First-principles data

SnPbZn2Rb4 in Amm2, neutral Sn interstitial (Sn_i), relative to the pure elements, supercell of 32 atoms | DFT-PBEsol (remark: doubtful) | energy of formation: 0.55 eV
WSTe in Cm, neutral S vacancy (site 3 of 4), 24-atom cell, from the pure elements | rVV10 | energy of formation: 3.25 eV
ordered SnS1.2Se0.8 in P3m1, neutral S vacancy (VS) (site 2 of 6), relative to the pure elements, supercell of 45 atoms | HSE06+D3(BJ) (remark: doubtful: it includes the strain energy of another functional's geometry) | energy of formation: 1.85 eV
BaCo2Ga9 in P6/mmm, neutral H interstitial, 24-atom cell, from the pure elements | DFT-HSE06 (remark: doubtful: it includes the strain energy of another functional's geometry) | energy of formation: 0.40 eV
GaIr2YCa in C2, neutral Ca-on-Y antisite (CaY), relative to the pure elements, supercell of 35 atoms | PET-OMat-S (machine-learned potential) | energy of formation: 0.69 eV
In4TlI5 in C2/m, neutral In vacancy (VIn) (site 2 of 2), relative to the pure elements, supercell of 30 atoms | DFT (LDA) (remark: doubtful: it includes the strain energy of another functional's geometry) | energy of formation: 0.65 eV
Cd2MgS2Se in Cm, neutral S vacancy (VS) (site 4 of 4), relative to the pure elements, supercell of 36 atoms | DFT-HSE06 | energy of formation: 3.47 eV
NiCrBaAs2 in I-4m2, neutral Cr vacancy (VCr), relative to the pure elements, supercell of 25 atoms | DFT-r2SCAN (remark: doubtful) | energy of formation: 1.33 eV
B1 strontium sulfide, neutral Sr interstitial (Sr_i), sulfur-rich, 32 atoms/cell | PBEsol+D3 (remark: doubtful: it includes the strain energy of another functional's geometry) | energy of formation: 8.59 eV
ordered Hg0.6Zn0.4Se0.2Te0.8 in Imm2, neutral Hg vacancy (VHg) (site 3 of 3), relative to the pure elements, supercell of 30 atoms | DFT-HSE06 (remark: doubtful: it includes the strain energy of another functional's geometry) | energy of formation: 2.30 eV
YSc4Ir5 in P4/mmm, neutral Sc vacancy (14-fold site), 40-atom cell, from the pure elements | r2SCAN+SOC (remark: doubtful: it includes the strain energy of another functional's geometry) | energy of formation: 4.14 eV
In2Pt3Mg3 in P63/mcm, neutral B interstitial (B_i), relative to the pure elements, supercell of 32 atoms | r2SCAN-L (remark: doubtful: it includes the strain energy of another functional's geometry) | energy of formation: 0.95 eV
Zn6S3SeTe2 in Cm, neutral S vacancy (VS) (site 1 of 3), relative to the pure elements, supercell of 24 atoms | WC (remark: doubtful: it includes the strain energy of another functional's geometry) | energy of formation: 3.58 eV
InGa3N4 in P-4m2, neutral Ga-on-In antisite, 32-atom cell, from the pure elements | DFT-HSE06 (remark: doubtful: it includes the strain energy of another functional's geometry) | energy of formation: -1.32 eV
Ga4NiRh3Ca2 in P-4m2, neutral Ga-on-Rh antisite (GaRh) (4-fold site), relative to the pure elements, supercell of 30 atoms | DFT-r2SCAN | energy of formation: 1.33 eV
NiPd3Se4 in P42/m, neutral Ni interstitial (Ni_i), relative to the pure elements, supercell of 32 atoms | DFT-PBEsol | energy of formation: 0.90 eV
TiMo6Al in C2/m, neutral O interstitial, 24-atom cell, from the pure elements | TM (remark: doubtful: it includes the strain energy of another functional's geometry) | energy of formation: -1.79 eV
InSnI3 in R-3, neutral In vacancy, 30-atom cell, from the pure elements | DFT-PBEsol | energy of formation: 0.52 eV
CoFe7 in R-3m, neutral Fe vacancy (VFe) (site 3 of 4), cobalt-rich, 32 atoms/cell | DFT-r2SCAN | energy of formation: 1.78 eV
Cs5Br3I2 in C2/m, neutral I interstitial, 30-atom cell, from the pure elements | DFT-HSE06 (remark: doubtful: it includes the strain energy of another functional's geometry) | energy of formation: 0.67 eV
SnGe3SeTe3 in Cm, neutral Te-on-Se antisite, 48-atom cell, from the pure elements | DFT-r2SCAN | energy of formation: 0.23 eV
SnCdAsSb in I212121, neutral Cd-on-Sb antisite (CdSb), relative to the pure elements, supercell of 32 atoms | DFT-PBEsol | energy of formation: 0.96 eV
Ti2Ba2O5 in P4/mmm, neutral Ba vacancy (VBa) (8-fold site), relative to the pure elements, supercell of 36 atoms | DFT-r2SCAN | energy of formation: 3.66 eV
PdBaGe2 in R-3m, neutral Pd vacancy (VPd), relative to the pure elements, supercell of 52 atoms | DFT-PBEsol | energy of formation: 1.95 eV